Computed values

Within DFT-HSE06, a neutral missing selenium atom (site 1 of 2) in orthorhombic Zn8S4Se3Te (space group #25) (32-atom simulation cell, with respect to the elemental phases) is found to have a formation energy of 3.64 eV.

Neutral uranium on the gold site in cubic Cu4AuU (space group #216) (supercell of 24 atoms) was studied in DFT-PBEsol (remark: not the ground state), where its density of states within about 0.4 eV of the Fermi level equals 1.241 states/eV per atom.

CoNi5Cu4 (space group P4/mmm) was studied in DFT-r2SCAN, where its magnetic moment equals 0.42 μB per atom.

A neutral Au vacancy in LaAuOS (space group Cmme) (32-atom cell, from the pure elements) was studied in SevenNet-l3i5 (machine-learned potential), where its formation energy equals 0.32 eV.

A neutral missing nitrogen atom (site 5 of 8) in monoclinic Ga2In3Sc3N8 (space group #8) (48-atom simulation cell, with respect to the elemental phases) was studied in r²SCAN+D3(BJ)+SOC (remark: doubtful: it includes the strain energy of another functional's geometry), where its formation energy equals 2.90 eV.

Within DFT-HSE06, selenium at the tellurium position (site 2 of 2) in orthorhombic Al2CaTe4 (space group #66) (1 out of 16) is found to have a calculated widest gap near the Fermi level of 2.172 eV and a calculated gap between filled and empty levels of 2.172 eV.

A (010)-oriented surface of orthorhombic Ni3CoFe2 (space group #65) (10.4 Å thick layer) was studied in WC, where its work function equals 4.36 eV.

A neutral missing ruthenium atom in monoclinic RuMgLi2O4 (space group #10) (32-atom simulation cell, with respect to the elemental phases) was studied in DFT-HSE06 (remark: doubtful: it includes the strain energy of another functional's geometry), where its formation energy equals 5.32 eV.

Within HLE16, a neutral missing gallium atom in orthorhombic GaInAs2 (space group #26) (supercell of 32 atoms) is found to have a calculated widest gap near the Fermi level of 0.411 eV and a calculated gap between filled and empty levels of 0.000 eV. In the lab, undoped Ga0.5In0.5As (alloy, F-43m) shows a band gap of 0.81 eV.

Within DFT-HSE06, a (010)-oriented surface of orthorhombic Al2CoTeO8 (space group #65) (9.5 Å thick layer) is found to have a largest spin moment on one atom of 1.059 μB.

NaCl-type NaBr was studied in DFT-PBEsol, where its static dielectric constant equals 6.5. In the lab, it shows a static permittivity of 6.44 (298 K, at 1.6 kHz).

Neutral interstitial selenium in cubic MnY2Se4 (space group #227) (supercell of 28 atoms) was studied in r²SCAN-L, where its net spin moment of the cell equals 20 μB and its largest spin moment on one atom equals 4.394 μB.

Within DFT-PBEsol, a (100)-oriented surface of monoclinic AlInAu3 (space group #11) (10.8 Å thick layer) (remark: doubtful: the cells may differ in a second way, such as a distortion that only some of them made, so their differences needn't come from the stated change) is found to have a work function of 4.43 eV.

Ni substituting for Pt (site 3 of 4) in HfPt9Zn2 (space group P4/mmm) (1 in 18) was studied in DFT-r2SCAN, where its substitution energy equals 0.34 eV.

Within DFT-r2SCAN, a (100)-oriented surface of monoclinic VNa3Br6 (space group #5) (10.1 Å thick layer) is found to have a mean distance to the nearest neighbour of 2.639 Å and a shortest distance between two atoms of 2.433 Å.

A (110)-oriented surface of tetragonal CuAg4 (space group #87) (13.4 Å thick layer) was studied in vdW-DF-C09 (remark: doubtful: it includes the strain energy of another functional's geometry), where its surface energy equals 1.56 J/m².